Calculated properties

trigonal Co5PtNi4 (space group P3m1)
functional: PET-OMat-S (machine-learned potential)
shear modulus (VRH average): 90.88 GPa
Young's modulus (Voigt–Reuss–Hill average): 235.9 GPa
single-crystal elastic constant C11: 343.6 GPa
single-crystal elastic constant C12: 144.3 GPa
single-crystal elastic constant C13: 107.4 GPa
single-crystal elastic constant C33: 345.2 GPa

orthorhombic WTiSi2 (space group Pmc21), (001) biaxial strain, ε = +1%
functional: PET-OMat-S (machine-learned potential)
volume per atom: 14.6 Å³/atom

BaGeO2, two-dimensional crystal, in the unit cell of PbGeO2
functional: GGA-PBE
hole conductivity effective mass (directional harmonic mean): 1.884 m0

SbNbC2, two-dimensional crystal, uniaxial strain of +2.4% in the sheet plane, transverse to the shortest primitive vector, no Poisson relaxation
functional: GGA-PBEsol
remark: doubtful
CBM depth below vacuum: 5.03 eV

orthorhombic W2IrAg (space group Pmm2), under an applied pressure of 3 GPa
functional: GGA-PBE
maximum first-shell bond length around iridium: 2.858 Å
dilatation ΔV/V: -1.097 %

tetragonal Rh3Ag3Sb2 (space group P4mm)
functional: MACE-MPA-0 (machine-learned potential)
K_0: 108 GPa

orthorhombic W2S3Se (space group Pmm2), ε = +2% along [001], all other strain components zero
functional: PET-OMAD-S+D3(BJ) (machine-learned potential)
remark: without LO-TO splitting
maximum zone-center phonon frequency (no LO-TO splitting): 424 cm⁻¹

ScAsO4 (space group I-4)
functional: GGA-PBEsol
remark: without LO-TO splitting
maximum zone-center phonon frequency (no LO-TO splitting): 951 cm⁻¹

rhombohedral GeSb2S4 (space group R3m)
functional: r²SCAN+rVV10
theoretical E_g^dir: 0.220 eV

rhombohedral LaLuAl2O6 (space group R32), uniaxially strained by -1% along [0001]
functional: HSE06@PBE
theoretical band-gap energy: 7.18 eV

GaSbN2 (space group P3m1), on the lattice of GaAlN2
functional: PBE+D3
near-Fermi-level density of states (DOS, window half-width ≈ 0.2 eV): 0.299 states/eV per atom
average Fermi velocity: 4.346 10⁵ m/s

hexagonal RuNiGe (space group P63/mmc)
functional: GGA-PBE
formation enthalpy: -0.05 eV/atom

w-indium(III) nitride, (11-20) biaxial strain, ε = +0.5%
functional: PW91
lowest Γ-point phonon frequency excluding acoustic modes (imaginary reported as negative): 79.19 cm⁻¹

rhombohedral Hg2AsCl (space group R3m)
functional: SCAN
near-Fermi-level density of states (DOS, window half-width ≈ 0.2 eV): 0.151 states/eV per atom
average Fermi velocity: 3.180 10⁵ m/s

triclinic PbSiGe2 (space group P1), ordered P1 structure with 58% unlike-atom pairs
functional: r²SCAN
ρ: 6.070 g/cm³
avg. NN distance r_NN: 2.483 Å
lattice constant a: 7.250 Å
b lattice parameter: 8.376 Å
lattice parameter c: 8.378 Å

orthorhombic LaMnSi2 (space group Cmcm), (010) biaxial strain, ε = +1%
functional: MACE-MPA-0 (machine-learned potential)
strain energy: 1.731 meV per atom
mean in-plane stress (negative in compression): 1.435 GPa